Simulation summary

amorphous In-Zn oxide (In:Zn = 1:1), O atom (bonded to 2 In and 2 Zn; 3.52 Å from the defect) at interstitial H (charge -1; as a hydroxyl; nearest metals Zn at 2.5 Å, In at 2.6 Å, In at 2.7 Å, Zn at 2.8 Å and In at 2.8 Å) | LAK on r2SCAN geometries (remark: such values missed their lab check; a learned potential made the glass; it may ionize in a larger cell; metals trap two of the electrons, and in HSE06 such forms are almost never as stable as charge +1; includes a lasting rearrangement of the glass; the sign means little, as η is near 1) | quadrupole coupling C_Q of ¹⁷O 2.69 MHz
amorphous InGaZnO₄ quenched at 3 K/ps, O atom (bonded to 1 In and 2 Zn; 2.98 Å from the defect) at interstitial H (charge +1; as a hydroxyl; nearest metals Ga at 2.4 Å, In at 2.6 Å, Zn at 2.7 Å, Zn at 2.7 Å and Ga at 2.9 Å) | r²SCAN (remark: such values missed their lab check; a learned potential made the glass; the sign means little, as η is near 1) | quadrupole coupling C_Q of ¹⁷O -4.97 MHz | field-gradient asymmetry η 0.98
amorphous indium gallium zinc oxide with an atomic ratio of In:Ga:Zn = 3:1:2, O atom (bonded to 3 In; 2.94 Å from the defect) at interstitial H (charge +1; as a hydroxyl; nearest metals In at 2.6 Å, In at 2.7 Å, Ga at 2.9 Å, In at 3.0 Å and Ga at 3.1 Å) | HSE06 on r2SCAN geometries (remark: such values missed their lab check; a learned potential made the glass) | quadrupole coupling C_Q of ¹⁷O 4.63 MHz
amorphous indium gallium zinc oxide with an atomic ratio of In:Ga:Zn = 1:1:2, O atom (bonded to 2 In, 1 Ga and 1 Zn; 3.40 Å from the defect) at interstitial H (charge -1; as a hydroxyl; nearest metals Zn at 2.5 Å, In at 2.6 Å, Zn at 2.6 Å, Zn at 2.9 Å and Zn at 3.0 Å) | r²SCAN (remark: such values missed their lab check; a learned potential made the glass; it may ionize in a larger cell; metals trap two of the electrons, and in HSE06 such forms are almost never as stable as charge +1; includes a lasting rearrangement of the glass; the sign means little, as η is near 1) | quadrupole coupling C_Q of ¹⁷O 3.27 MHz | field-gradient asymmetry η 0.95
a-In-Ga-O (cation ratio In:Ga = 1:1), O atom (bonded to 3 In and 1 Ga at 1.88 to 2.36 Å), quenched, defect-free, sample ID 3 | LAK on r2SCAN geometries (remark: such values missed their lab check; a learned potential made the glass) | quadrupole coupling C_Q of ¹⁷O -2.03 MHz
a-In-Ga-O (cation ratio In:Ga = 1:2), O atom (bonded to 1 In and 2 Ga; 2.84 Å from the defect) at an O vacancy holding one H (charge +1; as H on metal; the missing O was bonded to 4 Ga; nearest metals Ga at 1.8 Å, Ga at 2.0 Å, Ga at 2.2 Å, Ga at 2.2 Å and Ga at 3.3 Å) | r²SCAN (remark: such values missed their lab check; a learned potential made the glass) | quadrupole coupling C_Q of ¹⁷O 4.94 MHz | field-gradient asymmetry η 0.25
amorphous indium gallium zinc oxide with an atomic ratio of In:Ga:Zn = 3:1:1, O atom (bonded to 4 In; 2.93 Å from the defect) at an O vacancy holding one H (charge -1; as H on metal; the missing O was bonded to 3 In and 1 Ga; nearest metals Ga at 1.7 Å, In at 2.4 Å, In at 2.6 Å, In at 2.9 Å and In at 3.4 Å) | HSE06 on r2SCAN geometries (remark: such values missed their lab check; a learned potential made the glass; it may ionize in a larger cell; metals trap two of the electrons, and in HSE06 such forms are almost never as stable as charge +1; includes a lasting rearrangement of the glass) | quadrupole coupling C_Q of ¹⁷O 2.96 MHz
amorphous indium gallium zinc oxide with an atomic ratio of In:Ga:Zn = 2:1:1, O atom (bonded to 1 In, 2 Ga and 1 Zn at 1.84 to 2.44 Å), quenched, defect-free, sample ID 2 | r2SCAN with semicore states (remark: such values missed their lab check; a learned potential made the glass) | quadrupole coupling C_Q of ¹⁷O -3.44 MHz